DFT results

Pt2RhRu in R3m, #160; DFT-r2SCAN; absorption of a small sphere in water (400 to 700 nm) 7.5 μm²/μm³; absorption of a small sphere in water (700 to 1350 nm) 1.4 μm²/μm³
Cl6Cs2KU in Fm-3m, #225; DFT-HSE06; sizes of the largest moments within atomic spheres (U) 2.71 μB